MnPtS$_{4}$ (manganese platinum sulfide) (No. 2); LDA; magnetic moment 0.00 μB/atom
Fe$_{3}$PbSb$_{2}$ (iron lead antimonide) (No. 187); AM05; magnetic moment 1.27 μB/atom
FrCoF$_{6}$ (francium cobalt fluoride) (No. 148); r²SCAN+rVV10; magnetic moment 0.25 μB/atom
MnPtNi$_{2}$N (manganese platinum nickel nitride) (No. 123); PBEsol; magnetic moment 0.00 μB/atom
Mn6InGaC2 (Fm-3m), +1% uniaxial strain along [001]; HISS; magnetic moment 2.40 μB/atom
MnHfSb$_{2}$ (manganese hafnium antimonide) (No. 164); LDA; magnetic moment 0.93 μB/atom
MnSi$_{2}$ (manganese silicide) (No. 180); AM05; magnetic moment 0.33 μB/atom
Ti$_{3}$VW$_{2}$Rh$_{3}$Ga$_{3}$ (No. 44); HSE06 (remark: not the ground state); magnetic moment 0.56 μB/atom
Ba$_{2}$LaFeO$_{6}$ (barium lanthanum iron oxide) (No. 225); BLYP (remark: not the ground state); magnetic moment 0.30 μB/atom
RhAg intermetallic (No. 221); LDA+SOC; magnetic moment 0.36 μB/atom
TiIn6 (Fm-3m), on the lattice of ZrIn6; PBEsol (remark: doubtful); magnetic moment 0.00 μB/atom
MnV$_{3}$Se$_{8}$ (manganese vanadium selenide) (No. 164); rVV10; magnetic moment 0.51 μB/atom